Simulation summary

## gas-phase reaction RhCl₃ + H₂O₂ → Rh(OOH)Cl₂ + HCl
ωB97X-D3(BJ) results
remark: a ground state's spin is unsure
Rh-O bond length in the first product (bond formed by the reaction): 1.88 Å
MBO(Rh–O) for the new bond in the first product: 1.22
q_Hirshfeld(Rh) in product 1: 0.47 e

## gas-phase ligand exchange Rh(C2H4)2(acac) + SiH3N(CH3)2 → Rh(N(CH3)2)(C2H4)2 + SiH3OC(CH3)(CHC(CH3)(O)), acac: acetylacetonate
ωB97X-D3(BJ) results
d(Rh-O) for the reacting bond of reactant 1: 2.05 Å
BO_Mayer(Rh–O) of the reacting bond in reactant 1: 0.72
Hirshfeld charge of Rh in the first reactant: 0.36 e
length of the silicon–nitrogen bond that reacts in the second reactant: 1.72 Å
Si–N Mayer bond order in the second reactant (reacting bond): 1.11
Hirshfeld charge of the silicon atom in the second reactant: 0.34 e